F-terminated monoclinic HfO2(001) (7.6 bridging F/nm²), surface Hf atom (bonded to 4 O and 2 F, and to Cl of the adsorbate; 1.0 Å below the adsorbate-free surface's top heavy atom) beside intact adsorbed HfCl4, coverage 0.95 per nm² by r²SCAN on r²SCAN+rVV10 geometries (remark: one of several forms of this termination; the surface is metastable, as it has a lower form) -> Q_Bader of Hf (ground state) 2.65 e, Hf Bader charge (core-hole state, incl. hole charge) 2.80 e
bare Ge(100) slab with p(2×2) dimer buckling, Hf atom (bonded to 4 Cl, and to Ge of the surface) of intact adsorbed HfCl4, coverage 0.78 per nm² by r²SCAN on r²SCAN+rVV10 geometries (remark: less sure, as electrons probably drifted into a level that the hole pulls down) -> Hf Bader charge (core-hole state, incl. hole charge) 2.01 e, core-hole-induced increase in the adsorbate's Bader electron count (overestimates CT) 0.64
orthorhombic Hf0.5Zr0.5O2 between W(001) electrodes with 6.0 more O per nm², Hf atom (bonded to 6 O at 2.01 to 2.15 Å; 3.1 Å into the orthorhombic Hf0.5Zr0.5O2 from the electrode's outer plane that the polarization points away from) in a stack by DFT (r2SCAN) (remark: one small model of the interface; the stack has a lower, rebuilt form) -> topological (Bader) charge of Hf in the ground state 2.70 e, screening charge (electrons gained) on the core-hole atom in bands within roughly 1 eV of EF 0.33
clean C54-TiSi2(001) slab, Hf atom (bonded to 4 Cl, and to 2 Si and 2 Ti of the surface) of intact adsorbed HfCl4, coverage 0.64 per nm² by r²SCAN on r²SCAN+rVV10 geometries (remark: the thin slab distorts; the surface is metastable, as it has a lower form; partly dissociated, with a bond stretched by over 18%) -> Q_Bader of Hf (ground state) 1.87 e, Hf Bader charge (core-hole state, incl. hole charge) 1.47 e, core-hole-induced increase in the adsorbate's Bader electron count (overestimates CT) 1.23
a-SiO2 functionalized with OH at 4.1 groups/nm², Hf atom (in ClHHfO; bonded to O and Cl, and to 3 O of the surface) of the adsorbed product of the step (O)2HfCl2* + H2O → (O)2HfCl(OH)* + HCl (earlier: HfCl4 binds at O-H and loses Cl as HCl, then the grafted group loses Cl as HCl to another O-H), coverage 0.69 per nm² by r²SCAN on r²SCAN+rVV10 geometries (remark: one small patch, and a learned potential made the glass; the surface is metastable, as it has a lower form; the product may have lower forms) -> Q_Bader of Hf (ground state) 2.59 e, Hf Bader charge (core-hole state, incl. hole charge) 2.74 e, core-hole-induced increase in the adsorbate's Bader electron count (overestimates CT) 0.48
ordered Hf0.5Zr0.5O2 in Pc, carbon-for-oxygen substitution paired with a carbon-for-oxygen substitution, polar orthorhombic phase, Hf and Zr in alternate (001) planes, charge 0, on the O site with 2 Hf at 2.12 to 2.24 Å and 2 Zr at 2.15 to 2.26 Å and the O site with 2 Hf at 2.13 to 2.25 Å and 2 Zr at 2.13 to 2.26 Å by DFT (r2SCAN) -> Hf Bader charge (one atom, 5.2 Å from the defect center) 2.65 e, Zr Bader charge (one atom, 5.4 Å from the defect center) 2.67 e
clean GaN(10-10), Hf atom (in Cl3Hf; bonded to 3 Cl, and to 2 N and Ga of the surface) of the adsorbed product of the step HfCl4 → HfCl3* + Cl*, coverage 1.01 per nm² by r²SCAN on r²SCAN+rVV10 geometries (remark: the product may have lower forms; less sure, as electrons probably drifted into a level that the hole pulls down) -> Hf Bader charge (core-hole state, incl. hole charge) 2.33 e, core-hole-induced increase in the adsorbate's Bader electron count (overestimates CT) 0.58
(0001)-oriented β-Si3N4 with surface concentrations of 6.0 × 10¹⁴ NH2/cm² and 6.0 × 10¹⁴ NH/cm², Hf atom (in C4H15HfN4; bonded to 3 N, and to 2 N of the surface) of the adsorbed product of the step N-Hf(NMe2)3* + N2H4 → N-Hf(NMe2)2(NHNH2)* + HNMe2 (earlier: Hf(NMe2)4 binds at N-H and loses NMe2 as HNMe2), coverage 0.67 per nm² by r²SCAN on r²SCAN+rVV10 geometries (remark: the product may have lower forms) -> Q_Bader of Hf (ground state) 2.40 e, Hf Bader charge (core-hole state, incl. hole charge) 2.40 e, core-hole-induced increase in the adsorbate's Bader electron count (overestimates CT) 0.36
Si(100)(2×1) with 0.5 ML OH and 0.5 ML H paired on each dimer, with OH confined to one side of the row, Hf atom (bonded to 4 I, and to O of the surface) of intact adsorbed HfI4, coverage 0.85 per nm² by r²SCAN on r²SCAN+rVV10 geometries (remark: less sure, as electrons probably drifted into a level that the hole pulls down) -> Hf Bader charge (core-hole state, incl. hole charge) 1.84 e, core-hole-induced increase in the adsorbate's Bader electron count (overestimates CT) 0.22
bare TiN(100), Hf atom (in C6H18HfN3; bonded to 3 N, and to N of the surface) of the adsorbed product of the step Hf(NMe2)4 → Hf(NMe2)3* + NMe2*, coverage 0.86 per nm² by r²SCAN on r²SCAN+rVV10 geometries (remark: the program warned about the relaxation's electronic state; the product may have lower forms) -> Q_Bader of Hf (ground state) 2.14 e, Hf Bader charge (core-hole state, incl. hole charge) 1.86 e, core-hole-induced increase in the adsorbate's Bader electron count (overestimates CT) 1.11
one Hf atom on defect-free freestanding single-layer 1H-WSe2, where it lands by r²SCAN+rVV10 -> Bader charge on the Hf atom 0.93 e, site-projected moment of Hf (Hirshfeld scheme) 2.14 μB, total spin moment M_tot 4 μB, distance of closest approach between Hf and Se atoms 2.56 Å, distance of closest approach between Hf and W atoms 3.35 Å
H/Si0.5Ge0.5(100)-(2×1) with two H per dimer, one on each atom, Hf atom (in Cl3Hf; bonded to 3 Cl, and to Si of the surface) of the adsorbed product of the step Si-H* + HfCl4 → Si-HfCl3* + HCl, coverage 0.82 per nm² by r²SCAN on r²SCAN+rVV10 geometries (remark: one random arrangement of the alloy; the product may have lower forms; less sure, as electrons probably drifted into a level that the hole pulls down) -> Hf Bader charge (core-hole state, incl. hole charge) 1.81 e, core-hole-induced increase in the adsorbate's Bader electron count (overestimates CT) 0.77
gaseous hafnium tetrachloride (HfCl4), Hf atom (bonded to 4 Cl), isolated molecule by r²SCAN on r²SCAN+rVV10 geometries -> Q_Bader of Hf (ground state) 2.32 e, Hf Bader charge (core-hole state, incl. hole charge) 2.32 e
W(110)/a-HfO2/W(110) (+6.2 O/nm²), Hf atom (bonded to 6 O at 2.04 to 2.43 Å; 3.2 Å into the amorphous HfO2 from the electrode's outer plane) in a stack by DFT (r2SCAN) (remark: one small model of the interface; the stack has a lower, rebuilt form) -> topological (Bader) charge of Hf in the ground state 2.65 e, screening charge (electrons gained) on the core-hole atom in bands within roughly 1 eV of EF 0.49
one Hf atom on free-standing graphene with a six-atom hole (one ring) whose 6 rim atoms each carry one H, where it lands by r²SCAN+rVV10 -> Bader charge on the Hf atom 1.09 e, site-projected moment of Hf (Hirshfeld scheme) 1.59 μB, total spin moment M_tot 2 μB, distance of closest approach between Hf and C atoms 2.28 Å
hydroxylated α-Al2O3(0001) surface with 15.3 bridging OH groups per nm², Hf atom (in C6H17HfN2O; bonded to O and 2 N, and to 3 O of the surface) of the adsorbed product of the step O-Hf(NEtMe)3* + H2O → O-Hf(NEtMe)2(OH)* + HNEtMe (earlier: Hf(NEtMe)4 binds at O-H and loses NEtMe as HNEtMe), coverage 0.73 per nm² by r²SCAN on r²SCAN+rVV10 geometries (remark: the product may have lower forms) -> Q_Bader of Hf (ground state) 2.54 e, Hf Bader charge (core-hole state, incl. hole charge) 2.61 e, core-hole-induced increase in the adsorbate's Bader electron count (overestimates CT) 0.29
bare InP(110), Hf atom (in Cl3Hf; bonded to 3 Cl, and to P of the surface) of the adsorbed product of the step HfCl4 → HfCl3* + Cl*, coverage 0.68 per nm² by r²SCAN on r²SCAN+rVV10 geometries (remark: the product may have lower forms) -> Q_Bader of Hf (ground state) 2.17 e
clean MgO(100), Hf atom (bonded to 4 N, and to O of the surface) of intact adsorbed Hf(NMe2)4, coverage 0.71 per nm² by r²SCAN on r²SCAN+rVV10 geometries -> Q_Bader of Hf (ground state) 2.39 e, Hf Bader charge (core-hole state, incl. hole charge) 2.37 e, core-hole-induced increase in the adsorbate's Bader electron count (overestimates CT) 0.21
one Hf atom on free-standing monolayer 1H-MoS2 with two neighbouring S vacancies in the upper face, where it lands from below by r²SCAN+rVV10 -> Bader charge on the Hf atom 1.64 e, site-projected moment of Hf (Hirshfeld scheme) 0.02 μB, total spin moment M_tot 0 μB, distance of closest approach between Hf and S atoms 2.30 Å, distance of closest approach between Hf and Mo atoms 2.61 Å
hafnon (HfSiO4), missing hafnium atom, charge 0, atom: Hf with 7 O at 1.97 to 2.23 Å, 3.7 Å from the defect by DFT (r2SCAN) -> QTAIM atomic charge of Hf in the ground state 2.71 e, change in Hf Bader charge relative to the perfect crystal -0.03 e
isolated Hf atom on suspended pristine single-layer h-BN, where it lands by r²SCAN+rVV10 -> Bader charge on the Hf atom 0.41 e, site-projected moment of Hf (Hirshfeld scheme) 1.26 μB, total spin moment M_tot 2 μB, distance of closest approach between Hf and N atoms 2.54 Å, distance of closest approach between Hf and B atoms 2.56 Å